DFT results

DFT-r2SCAN predicts that GaMg₄Zn [#123] has a G-modulus of 19.8 GPa, an E-modulus of 52.3 GPa, a transverse contraction ratio of 0.32, a crystallographic density Dx of 3.28 g/cm³, an inverse volume compressibility of 47.9 GPa and a universal anisotropy factor AU of 2.6.